| formula | case | theory | net spin on the atom (in its Voronoi cell) [electrons] |
|---|---|---|---|
| baddeleyite-type HfO2 | Ir atom occupying a Hf lattice site (Ir(Hf)), charge 0, spin 1/2, about C1 symmetry, nucleus: Hf with 7 O at 2.05 to 2.29 Å, 3.35 Å from the atom with the most spin | PBEsol on HSE06 geometries | 0.002 |
| 3C-SiC | Pt atom occupying a Si lattice site (Pt(Si)), 3C polytype, charge +1, spin 1/2, about C1 symmetry, nucleus: Pt with 4 C at 2.01 to 2.03 Å, part of the defect and with the most spin | r²SCAN on HSE06 geometries | 0.270 |